crystal & case & functional & remark & result \\
\hline
OH-terminated hexagonal La2O3(0001) at a coverage of 10.0 OH nm⁻² & reaction [C6H6N]* + HfCl4 → Cl* + [C6H6N]HfCl3 at a full inhibitor layer of aniline (bound by aniline + OH* → C6H6N* + H2O; 3.3 per nm²), less one molecule per cell,, 1.20 nm² cell & rev-vdW-DF2//r2SCAN+rVV10 & not checked against measurements; the slab has a lower form; the surface has many forms, and lower ones may exist & reaction energy (from the separated reactants to the separated products) -0.44 eV \\
Si(100)-(2×1), with one H on each dimer atom, carrying the product of Ru(chd)(CO)3 → Ru(chd)(CO)2* + CO & reaction RuH(chd)(CO)2* + H2 → RuH(chd)(CO)(H2)* + CO, 1.18 nm² cell & optB88-vdW//r2SCAN+rVV10 & not checked against measurements; other bonds change too & reaction energy (from the separated reactants to the adsorbed products) 1.28 eV; reaction energy (from the separated reactants to the separated products) 1.49 eV; desorption energy of the gaseous product 0.20 eV \\